PBEsol gives O substituting for N (site 1 of 4) in Y2Sc5N7 (R-3m) (14.3% O) a computed gap between filled and empty levels of 0.000 eV.
LDA gives ordered InP0.25Sb0.75 (P-4m2) a computed gap between filled and empty levels of 0.000 eV.
r²SCAN+D4 predicts that Bi substituting for Te (site 5 of 6) in Hg2ZnTe3 (P1) (1 in 12) has a computed gap between filled and empty levels of 0.000 eV.
GFN1-xTB (tight binding) gives Al(Ge) (next to 1 Ge and 3 Si) in GeSi2 (P1) (1 in every 8 substituted) a computed gap between filled and empty levels of 0.000 eV.
HSE06 predicts that S(i)[0] in Cd3Hg2S4Se (Cm) (supercell of 30 atoms) has a computed gap between filled and empty levels of 0.894 eV.
r²SCAN+rVV10 predicts that Sb(S) (site 2 of 3) in Mg7S6Se (Imm2) (Sb doping level: 16.7%) has a computed gap between filled and empty levels of 0.000 eV.
LDA predicts that Pb substituting for Ga (site 2 of 3) in Ga3AlS6 (R3) (1 in 9) has a computed gap between filled and empty levels of 0.000 eV.
r²SCAN+D3(BJ) gives Sr(Ca) in calcium hexaboride (Pm-3m) (1 in every 4 substituted) a computed gap between filled and empty levels of 0.000 eV.
SCC-DFTB (tight binding) gives silicon (Ia-3) a computed gap between filled and empty levels of 0.000 eV.
PBE gives Co substituting for Ir in Ir2Se3 (Pbcn) (12.5% Co) a computed gap between filled and empty levels of 0.121 eV.
LDA gives Bi(Te) in Sn3Se2Te (P-3m1) (1 in every 4 substituted) a computed gap between filled and empty levels of 0.000 eV.
PBE0 predicts that V(N)[0] in gamma-silicon nitride (Fd-3m) (supercell of 28 atoms) has a computed gap between filled and empty levels of 0.000 eV.